Calculated properties

* W substituting for Cu at the Σ5 (310)[001] symmetric tilt grain boundary in θ-CuAl2, 1.1 solute atoms per nm²: DFT (PBEsol) (remark: not checked against measurements; may include another fault beside the boundary) minimum E_seg with respect to an equivalent bulk CuAl₂ site (negative if bound) -0.05 eV